formula, case, method, remark, result
decomposition of surface-bound CO into carbon and O adatoms on Rh(100), -, harmonic transition-state theory on r2SCAN+rVV10//rev-vdW-DF2, the same calculation in rev-vdW-DF2 missed its lab check on barriers, "log10 of the forward rate constant in s⁻¹ at 200 °C -8.7; log10 of the forward rate constant in s⁻¹ at 300 °C -5.1; log10 of the forward rate constant in s⁻¹ at 400 °C -2.5; log₁₀(k_−1/s⁻¹), reverse step, per site with θ = 1 for each reacting adsorbate, T = 300 °C -4.5; log10 of the reaction probability per gas-surface collision at 300 °C -0.9"
reaction Ru(EtCp)2* → Ru(cyclo[C(CH2CH3)CCHCHCH])(EtCp)* + H* on Ru(10-15) precovered with 5.9 NH per nm², lateral cell area: 1.69 nm², harmonic transition-state theory on optB88-vdW//rev-vdW-DF2, "the same calculation in rev-vdW-DF2 missed its lab check on clean surfaces' barriers; the layer rearranges into a higher form than its reference, and a lower one may exist; an adsorbate's ring lies on the surface, and has nearly left its metal; an adsorbed state may be short-lived; the search may have missed a lower arrangement of the layer; the barrier may be too low, as DFT didn't follow the whole path; may be too fast, as any rise to the separated fragments isn't counted", log10 of the forward rate constant in s⁻¹ at 200 °C 10.4; log10 of the forward rate constant in s⁻¹ at 300 °C 10.9; log10 of the forward rate constant in s⁻¹ at 400 °C 11.2
decomposition of chemisorbed or physisorbed CH3C(O)CHCCH2 to surface-bound CH2CCHC(CH2)O and H on Al/Ru-terminated RuAl(110), -, harmonic transition-state theory on optB88-vdW//rev-vdW-DF2, the same calculation in rev-vdW-DF2 missed its lab check on barriers, "log10 of the forward rate constant in s⁻¹ at 200 °C 7.3; log10 of the forward rate constant in s⁻¹ at 300 °C 8.2; log10 of the forward rate constant in s⁻¹ at 400 °C 8.8; log₁₀(k_−1/s⁻¹), reverse step, per site with θ = 1 for each reacting adsorbate, T = 300 °C 7.6; log10 of the reaction probability per gas-surface collision at 300 °C 0.0"
elementary step SiH3N(CH3)2* → N(CH3)2* + SiH3* on NiSi(111) (Ni/Si termination) precovered with 1.9 Cp per nm², lateral cell area: 1.54 nm², harmonic transition-state theory on r2SCAN+rVV10//rev-vdW-DF2, "the same calculation in rev-vdW-DF2 missed its lab check on clean surfaces' barriers; an adsorbed state may be short-lived; a lower path, on which other bonds change too, may exist; may be too fast, as any rise to the separated fragments isn't counted", log10 of the forward rate constant in s⁻¹ at 200 °C 8.1; log10 of the forward rate constant in s⁻¹ at 300 °C 8.8; log10 of the forward rate constant in s⁻¹ at 400 °C 9.3
the reaction Ir(acac)(CO)2* + O* → Ir(acac)(CO)* + CO2* on Ir(211) precovered with 7.7 O per nm², "1.82 nm² cell, acac: acetylacetonate", harmonic transition-state theory on r2SCAN+rVV10//rev-vdW-DF2, "the same calculation in rev-vdW-DF2 missed its lab check on clean surfaces' barriers; an adsorbed state may be short-lived; it may split as it lands; the path may rise further; only an estimate, as no saddle converged; may be too fast, as any rise to the separated fragments isn't counted", "log10(k_f/s⁻¹) at 200 °C, per site at unit coverages 3.4; log10(k_f/s⁻¹) at 300 °C, per site at unit coverages 5.1; log10(k_f/s⁻¹) at 400 °C, per site at unit coverages 6.3"
surface reaction Mo(C6H6)(CO)3(ads) → Mo(C6H6)(CO)2(ads) + CO(ads) on NH-covered Mo(110) (9.1 NH per nm²), lateral cell area: 1.75 nm², harmonic transition-state theory on RPBE//rev-vdW-DF2, "the layer rearranges into a lower form than its reference; the barrier may be too high, as the path starts above the reactants' lowest state; counts from the reactant's rearranged layer; the top may be too high, as its layer is in a higher form than the reactant's; may be too fast, as any rise to the separated fragments isn't counted", log10 of the forward rate constant in s⁻¹ at 200 °C -0.5; log10 of the forward rate constant in s⁻¹ at 300 °C 1.8; log10 of the forward rate constant in s⁻¹ at 400 °C 3.4
reaction MoBr4* + SiI3* → MoBr3* + SiBrI3* on Mo/Si-terminated tetragonal MoSi2(110), -, harmonic transition-state theory on rev-vdW-DF2, this method missed its lab check on barriers, "log10(k_f/s⁻¹) at 200 °C, per site at unit coverages 0.5; log10(k_f/s⁻¹) at 300 °C, per site at unit coverages 2.7; log10(k_f/s⁻¹) at 400 °C, per site at unit coverages 4.2; log₁₀(k_−1/s⁻¹), reverse step, per site with θ = 1 for each reacting adsorbate, T = 300 °C 11.4"
the reaction SiHF* → SiF* + H* on Pt(111), -, harmonic transition-state theory on RPBE//rev-vdW-DF2, the saddle is mainly another motion than the bond's breaking, "log10 of the forward rate constant in s⁻¹ at 200 °C 11.8; log10 of the forward rate constant in s⁻¹ at 300 °C 11.9; log10 of the forward rate constant in s⁻¹ at 400 °C 12.0; log₁₀(k_−1/s⁻¹), reverse step, per site with θ = 1 for each reacting adsorbate, T = 300 °C 5.0"
"TiBr4* + H* → TiBr3* + HBr* reaction on the (131) facet of C54-phase TiSi2 (Si/Ti-terminated, a < b < c)", -, harmonic transition-state theory on r2SCAN+rVV10//rev-vdW-DF2, "the same calculation in rev-vdW-DF2 missed its lab check on barriers; the path's real top is probably higher; probably too high; only an estimate, as no saddle converged", "log10(k_f/s⁻¹) at 200 °C, per site at unit coverages 0.6; log₁₀(k_−1/s⁻¹), reverse step, per site with θ = 1 for each reacting adsorbate, T = 300 °C 8.9"
step NH3* + O* → NH2* + OH* on θ-CuAl2(101) terminated by Al/Cu, -, harmonic transition-state theory on rev-vdW-DF2, this method missed its lab check on barriers; the surface itself rearranges, "log10(k_f/s⁻¹) at 200 °C, per site at unit coverages 5.7; log10(k_f/s⁻¹) at 300 °C, per site at unit coverages 6.8; log10(k_f/s⁻¹) at 400 °C, per site at unit coverages 7.5; log₁₀(k_−1/s⁻¹), reverse step, per site with θ = 1 for each reacting adsorbate, T = 300 °C 10.0"
"surface step Al(CH3)3* → Al(CH3)2* + CH3* on aluminum/copper-terminated η2-CuAl(001), cell axes b < c < a", -, harmonic transition-state theory on RPBE//rev-vdW-DF2, -, "log10 of the forward rate constant in s⁻¹ at 200 °C 12.4; log10 of the forward rate constant in s⁻¹ at 300 °C 12.5; log10 of the forward rate constant in s⁻¹ at 400 °C 12.6; log₁₀(k_−1/s⁻¹), reverse step, per site with θ = 1 for each reacting adsorbate, T = 300 °C 9.3; log10 of the reaction probability per gas-surface collision at 300 °C -3.1"
*CH2C → *CHC + *H on Ni2Al3(10-11) (Al-terminated), -, harmonic transition-state theory on RPBE//rev-vdW-DF2, -, "log10 of the forward rate constant in s⁻¹ at 200 °C -3.6; log10 of the forward rate constant in s⁻¹ at 300 °C -0.7; log10 of the forward rate constant in s⁻¹ at 400 °C 1.4; log₁₀(k_−1/s⁻¹), reverse step, per site with θ = 1 for each reacting adsorbate, T = 300 °C 3.6"
"CH3CHCH2(ads) → CH2CHCH2(ads) + H(ads) on Si-terminated PtSi(011), axes b < a < c, at an Si precoverage of 15.8 nm⁻²", lateral cell area: 1.58 nm², harmonic transition-state theory on rev-vdW-DF2, "this method missed its lab check on clean surfaces' barriers; the surface itself rearranges; the barrier may be too high, as the path starts above the reactants' lowest state; the search may have missed a lower arrangement of the layer", log10 of the forward rate constant in s⁻¹ at 200 °C -5.4; log10 of the forward rate constant in s⁻¹ at 300 °C -2.0; log10 of the forward rate constant in s⁻¹ at 400 °C 0.3
reaction Ni(CH2CHCH2)(Cp)* → Ni(CH2CHCH)(Cp)* + H* on Ni-terminated δ-Ni2Si(100) (axes b < a < c) precovered with 5.7 CH3 per nm², lateral cell area: 1.05 nm², harmonic transition-state theory on r2SCAN+rVV10//rev-vdW-DF2, "the same calculation in rev-vdW-DF2 missed its lab check on clean surfaces' barriers; the layer rearranges into a higher form than its reference, and a lower one may exist; may be too fast, as any rise to the separated fragments isn't counted", "log10 of the forward rate constant in s⁻¹ at 200 °C 3.1; log10 of the forward rate constant in s⁻¹ at 300 °C 4.7; log10 of the forward rate constant in s⁻¹ at 400 °C 5.9; log10(reaction probability per collision from the gas) at 300 °C, site blocking by the layer ignored -6.3"
the reaction Al(iPr-amd)Cl* → AlCl* + iPr-amd* on Al-terminated NiAl(100), "iPr-amd: N,N'-diisopropylacetamidinate", harmonic transition-state theory on rev-vdW-DF2, this method missed its lab check on barriers; DFT didn't follow the whole path, "log10 of the forward rate constant in s⁻¹ at 200 °C 2.9; log10 of the forward rate constant in s⁻¹ at 300 °C 4.7; log10 of the forward rate constant in s⁻¹ at 400 °C 6.0; log₁₀(k_−1/s⁻¹), reverse step, per site with θ = 1 for each reacting adsorbate, T = 300 °C 0.5"
surface reaction between WF6* and AlH2* giving WF5* and AlH2F* on tungsten (110), -, harmonic transition-state theory on rev-vdW-DF2, "this method missed its lab check on barriers; an adsorbed state has a lower form, perhaps behind a barrier; the path may rise further; only an estimate, as no saddle converged", "log10(k_f/s⁻¹) at 200 °C, per site at unit coverages 1.9; log10(k_f/s⁻¹) at 300 °C, per site at unit coverages 3.7; log10(k_f/s⁻¹) at 400 °C, per site at unit coverages 5.0"